Calculated properties

| formula | symmetry | system | theory | remark | result |
|---|---|---|---|---|---|
| zinc-blende CdTe | No. 216 | Ag_Cd-H_i, charge 0, atom: Te with 1 H at 1.70 Å and 3 Cd at 2.92 Å, 1.7 Å from the defect | r2SCAN ΔSCF | such values missed their lab check, which had only other elements | E_B(Te 3d) − E_B(Te 3d, perfect crystal) 0.82 eV; initial-state contribution to the Te 3d core-level shift relative to the perfect crystal 0.66 eV; core-hole screening component of the tellurium 3d XPS chemical shift vs. the defect-free crystal 0.16 eV |
| Si-I | - | Te_Si-Te_Si, charge 0, atom: Te with 6 Si at 2.58 to 3.30 Å and 1 Te at 3.32 Å, part of the defect | r2SCAN ΔSCF | such values missed their lab check, which had only other elements; one k-point can split like atoms by about 0.3 eV; less sure, as charge may have moved towards the hole | Te 3d core-level binding energy shift relative to substitutional Te on the Si site in charge state +2 -2.22 eV; final-state contribution to the Te 3d core-level shift relative to Te on the Si site in charge state +2 -0.25 eV |
| cubic GaAs | - | As_Ga-Te_As, charge +1, atom: Te with 3 Ga at 2.64 Å, part of the defect | HSE06 ΔSCF on r2SCAN geometries | such values missed their lab check, which had only other elements; one k-point can split like atoms by about 0.3 eV | Te 3d core-level binding energy shift relative to substitutional Te on the As site in charge state +1 -0.54 eV |